DFT results

When the Hf_{Ti} defect in TiCuAl₄ [I4/mmm] (on 1 of 4 sublattice sites) is calculated with DFT-PBEsol, the DOS within ~0.4 eV of EF is 0.810 states/eV per atom. We ran DFT-HSE06 on the Pd_{Mo} defect in AlB2-type MoB₂ (Pd doping level: 6.25%) and found that its DOS within ~0.4 eV of EF is 0.342 states/eV per atom.